formula & space group & system & theory & lowest optical phonon frequency at Γ (imaginary shown as negative) [cm⁻¹] \\
\hline
monoclinic Fe6ZnGe & P2/m & - & MACE-MPA-0 (machine-learned potential) & -32.51 \\
trigonal ordered In0.5Ga0.5P & P3m1 & - & r²SCAN & 47.96 \\
cubic Al2Ru & Fm-3m & - & LDA & 269.5 \\
orthorhombic ordered PtGe0.5Si0.5 & Pmc21 & - & MACE-MPA-0 (machine-learned potential) & 11.35 \\
cubic In2O & Pn-3m & - & PBE & -89.16 \\
Sb & - & sheet & PBEsol & 164.7 \\
zinc blende Si0.5Ge0.5 & F-43m & -1.6% biaxial strain in the (110) plane & PBEsol & 412.2 \\
fluorite-type PtGa2 & Fm-3m & +1.6% biaxial strain in the (001) plane, other dimensions held & vdW-DF-cx & 156.6 \\
θ-TaN & - & -3% biaxial strain in the (0001) plane, other dimensions held & MACE-MPA-0 (machine-learned potential) & 479.5 \\
tetragonal MoCoSi4 & P4/mmm & - & PBE & 180.4 \\
MnFePd3Ni3 & Amm2 & - & PET-OMat-S (machine-learned potential) & 99.93 \\
trigonal Cs2MnNiI6 & P-3m1 & - & PET-OMat-S (machine-learned potential) & 20.90 \\